Simulation summary

We ran DFT (r2SCAN) on the Mössbauer hyperfine parameters of 193Ir in Sc3IrAg2 (Cmmm) and found that its quadrupole splitting (Ir) is -0.16 mm/s, its field gradient Vzz (Ir) is -1.03 ×10²¹ V/m² and its field gradient's asymmetry (Ir) is 0.08.

When the Mössbauer hyperfine parameters of 197Au in SrAu2P4 (Fddd) is calculated with DFT (r2SCAN), the quadrupole splitting (Au) is -8.06 mm/s, the field gradient Vzz (Au) is -75.8 ×10²¹ V/m² and the field gradient's asymmetry (Au) is 0.10.

We ran DFT (r2SCAN) on the Mössbauer hyperfine parameters of 197Au in La6Au2CO (P2_1/c) and found that its quadrupole splitting (Au) is 1.03 mm/s, its field gradient Vzz (Au) is 9.65 ×10²¹ V/m² and its field gradient's asymmetry (Au) is 0.22.

We ran DFT (r2SCAN) on the Mössbauer hyperfine parameters of 197Au in Ca2AuP (Amm2) and found that its quadrupole splitting (Au) is 4.88 mm/s, its field gradient Vzz (Au) is 45.7 ×10²¹ V/m² and its field gradient's asymmetry (Au) is 0.22.

We ran DFT (r2SCAN) on the 193Ir Mössbauer spectrum of CaIr4As12 (Im-3) and found that its quadrupole splitting (Ir) is -0.13 mm/s, its field gradient Vzz (Ir) is -0.81 ×10²¹ V/m² and its field gradient's asymmetry (Ir) is 0.00.

We ran DFT (r2SCAN) on the Mössbauer hyperfine parameters of 193Ir in Sr2IrO5 (Pnma) and found that its quadrupole splitting (Ir) is -2.54 mm/s, its field gradient Vzz (Ir) is -16.4 ×10²¹ V/m² and its field gradient's asymmetry (Ir) is 0.15.

When the Mössbauer hyperfine parameters of 197Au in Y4AgAu2 (R-3m) is calculated with DFT (r2SCAN), the quadrupole splitting (Au) is 0.51 mm/s, the field gradient Vzz (Au) is 4.84 ×10²¹ V/m² and the field gradient's asymmetry (Au) is 0.00.

We ran DFT (r2SCAN) on the Mössbauer hyperfine parameters of 193Ir in NiIr (R-3m) and found that its quadrupole splitting (Ir) is 0.77 mm/s, its field gradient Vzz (Ir) is 5.01 ×10²¹ V/m² and its field gradient's asymmetry (Ir) is 0.00.

When the Mössbauer hyperfine parameters of 193Ir in Ti6IrBi2 (P-62m) is calculated with DFT (r2SCAN), the quadrupole splitting (Ir) is 5.68 mm/s, the field gradient Vzz (Ir) is 36.8 ×10²¹ V/m² and the field gradient's asymmetry (Ir) is 0.09.

We ran DFT (r2SCAN) on the 197Au Mössbauer spectrum of BaAuSi (P-6m2) and found that its quadrupole splitting (Au) is 3.13 mm/s, its field gradient Vzz (Au) is 29.5 ×10²¹ V/m² and its field gradient's asymmetry (Au) is 0.00.

We ran DFT (r2SCAN) on the 197Au Mössbauer spectrum of La2PdAuGe2 (P-6m2) and found that its quadrupole splitting (Au) is 3.61 mm/s, its field gradient Vzz (Au) is 34.0 ×10²¹ V/m² and its field gradient's asymmetry (Au) is 0.00.

When the 197Au Mössbauer spectrum of K4NaAuP2 (P63/mmc) is calculated with r2SCAN+rVV10, the quadrupole splitting (Au) is -6.45 mm/s, the field gradient Vzz (Au) is -60.9 ×10²¹ V/m² and the field gradient's asymmetry (Au) is 0.00.